At the HSE06@PBE level, cubic perovskite ZnRbF3 shows a calculated bandgap energy of 6.30 eV.